First-principles data

NiPtCo2 in I4/mmm by WC => magnetization M 1.16 μB per atom
Ti5RuFe4 in P4/mmm, (110) surface, 6.3 Å film by DFT (r2SCAN) (remark: doubtful) => magnetization M 0.35 μB per atom
Ni2Rh2Pd in Immm by r2SCAN+rVV10 => magnetization M 0.72 μB per atom
Ni4Co3Mo in I4/mmm by DFT (r2SCAN) => magnetization M 0.88 μB per atom